First-principles data

rearranged form of fluorinated β-Ga2O3(010), with terminal F and bridging F, after replacing 2.2 O per nm² by 2 F each, surface unit cell of 1.37 nm² by RPBE//r2SCAN+rVV10 (remark: a rebuilt layer, which a real surface needn't reach) -> surface-modification-induced change in vacuum level relative to the electrostatic potential at the slab center 0.23 eV
H-terminated Si(100)-(2×1), one H per dimer atom, after substituting Cl for 1.7 H per nm², surface unit cell of 1.18 nm² by HSE06//r2SCAN+rVV10 (remark: r2SCAN+rVV10 missed its lab check on level shifts) -> surface-modification-induced change in vacuum level relative to the electrostatic potential at the slab center 0.41 eV
F-terminated α-cristobalite SiO<sub>2</sub>(101) surface (4.9 F/nm²) after replacement of 3.7 O atoms per nm² with 2 F each, surface unit cell of 1.63 nm² by r2SCAN+rVV10 -> surface-modification-induced change in vacuum level relative to the electrostatic potential at the slab center 0.13 eV
initially bare amorphous HfO<sub>2</sub> surface at an adsorbed HCl coverage of 10.0 nm⁻², surface unit cell of 1.20 nm² by r2SCAN+rVV10 (remark: a rebuilt layer, which a real surface needn't reach; one patch of a glass that a learned potential made) -> surface-modification-induced change in vacuum level relative to the electrostatic potential at the slab center 0.89 eV
initially bare anatase TiO2(101), after replacing 2.6 O per nm² by S, 1.16 nm² cell by HSE06//r2SCAN+rVV10 -> surface-modification-induced change in vacuum level relative to the electrostatic potential at the slab center 0.45 eV
fluorinated (001) surface of monoclinic ZrO<sub>2</sub>, with 7.5 bridging F per nm², after adsorbing 5.6 HF per nm², surface unit cell of 1.07 nm² by rev-vdW-DF2//r2SCAN+rVV10 (remark: a rebuilt layer, which a real surface needn't reach) -> surface-modification-induced change in vacuum level relative to the electrostatic potential at the slab center -0.08 eV
(10-10)-oriented β-Si<sub>3</sub>N<sub>4</sub> with HF adsorbed on its bare surface to an areal density of 1.5 nm⁻², surface unit cell of 1.32 nm² by RPBE//r2SCAN+rVV10 (remark: a rebuilt layer, which a real surface needn't reach) -> surface-modification-induced change in vacuum level relative to the electrostatic potential at the slab center -0.30 eV
hydroxylated bixbyite In2O3(111), with 3.4 bridging OH per nm², after replacing 1.1 OH per nm² by Br, 1.78 nm² cell by RPBE//r2SCAN+rVV10 -> surface-modification-induced change in vacuum level relative to the electrostatic potential at the slab center 0.70 eV
Si<sub>0.5</sub>Ge<sub>0.5</sub>(100)-(2×1), with one H on each dimer atom, after adsorbing 1.6 HCl per nm², surface unit cell of 1.23 nm² by HSE06//r2SCAN+rVV10 (remark: a rebuilt layer, which a real surface needn't reach; one random arrangement of the alloy; r2SCAN+rVV10 missed its lab check on level shifts) -> surface-modification-induced change in vacuum level relative to the electrostatic potential at the slab center 0.39 eV
initially pristine wurtzite-phase ZnO (10-10), with 0.7 O per nm² replaced by S, surface unit cell of 1.34 nm² by rev-vdW-DF2//r2SCAN+rVV10 -> surface-modification-induced change in vacuum level relative to the electrostatic potential at the slab center 0.09 eV
GaN(0001), with NH2 on three in four of the top Ga atoms and NH3 on the rest, after replacing 5.7 NH2 per nm² by F, 1.05 nm² cell by rev-vdW-DF2//r2SCAN+rVV10 (remark: the polar slab has an unscreened field) -> surface-modification-induced change in vacuum level relative to the electrostatic potential at the slab center 0.98 eV
initially clean AlN(10-10) after adsorption of 2.2 H atoms per nm², surface unit cell of 0.93 nm² by RPBE//r2SCAN+rVV10 -> surface-modification-induced change in vacuum level relative to the electrostatic potential at the slab center 0.23 eV
H-covered amorphous InGaZnO<sub>4</sub> (5.2 H/nm², initially bare), surface unit cell of 1.16 nm² by RPBE//r2SCAN+rVV10 (remark: a rebuilt layer, which a real surface needn't reach; one patch of a glass that a learned potential made) -> surface-modification-induced change in vacuum level relative to the electrostatic potential at the slab center -0.89 eV
previously adsorbate-free (110) face of rutile-structure SnO<sub>2</sub> loaded with 0.8 HCl per square nanometer, surface unit cell of 1.29 nm² by r2SCAN+rVV10 (remark: sensitive to the slab's thickness) -> surface-modification-induced change in vacuum level relative to the electrostatic potential at the slab center -0.01 eV
initially bare amorphous Al2O3, after adsorbing 9.9 HCl per nm², 1.11 nm² cell by rev-vdW-DF2//r2SCAN+rVV10 (remark: a rebuilt layer, which a real surface needn't reach; one patch of a glass that a learned potential made) -> surface-modification-induced change in vacuum level relative to the electrostatic potential at the slab center 1.40 eV
Y<sub>2</sub>O<sub>3</sub>(111) (bixbyite phase, hydroxylated, 3.1 μ-OH/nm²) + 2.1 adsorbed HF/nm², surface unit cell of 1.94 nm² by rev-vdW-DF2//r2SCAN+rVV10 -> surface-modification-induced change in vacuum level relative to the electrostatic potential at the slab center -0.58 eV